Calculated properties

[PET-OMAD-S (machine-learned potential)] (100) W6Mo surface in C2/m, monoclinic, 9.0 Å thick: surface energy = 3.66 J/m²